Computed values

formula; symmetry; method; remark; ΔH_mix relative to Ge₂ZnO₂Cl₂ (C2/m) and Ge₂ZnO₂Br₂ (C2/m) [meV per atom]
Ge₂ZnO₂BrCl; P1̄, no. 2; HSE06; doubtful: it includes the strain energy of another functional's geometry; -0.256